## VCrMnGe (space group F-43m), (110) slab, 8.1 Å thick
PBEsol results
remark: doubtful
near-Fermi-level density of states (DOS, window half-width ≈ 0.2 eV): 0.772 states/eV per atom
spin polarization near the Fermi level: -15.22 %
largest atomic spin magnetic moment: 2.233 Bohr magnetons